DFT results

* ScAuS2 (space group P3m1, trigonal): r²SCAN crystal density 6.150 g/cm3, mean distance to the closest neighbouring atom 2.453 Å, unit-cell parameter a 3.781 Å, length of lattice vector c 6.675 Å, ⟨d⟩ from the Au site to its 4 NNs 2.596 Å
* Sc7AlN8 (space group Cmmm): DFT-LDA (remark: doubtful: it includes the strain energy of another functional's geometry) formation energy -2.17 eV/atom
* La4PAsBiSb (space group P2/m, monoclinic): MACE-MPA-0 (machine-learned potential) lowest optical phonon frequency at Γ (imaginary shown as negative) 56.10 cm-1
* Ac4N2Se2O (space group Cm, monoclinic): GGA-PBEsol modulus of rigidity (Hill average) 21.95 GPa, Young's modulus E in the Hill approximation 57.30 GPa, largest normal-mode wavenumber at the simulation cell's Brillouin-zone center 517.4 cm-1, ν_H 0.305, v_L (polycrystal) 3.264 km/s, transverse elastic wave velocity in the polycrystal 1.727 km/s
* HfVInN (space group P-3m1, trigonal): HSE formation energy -0.87 eV/atom
* Ruddlesden-Popper Ba2ZrO4, +2% uniaxial strain along [100]: r²SCAN calculated band gap E_g 3.52 eV
* SnGe (space group P63mc), -1% uniaxial strain along [0001]: r²SCAN mean density of states in a window of roughly ±0.2 eV centred on E_F 0.026 states/eV per atom, strain-induced change in total energy 1.220 meV per atom, applied uniaxial stress (σ > 0 for tension) -1.219 GPa
* Pt2B (space group Fm-3m, cubic): RPA@r2SCAN E − E(Pnnm) 70.33 meV per atom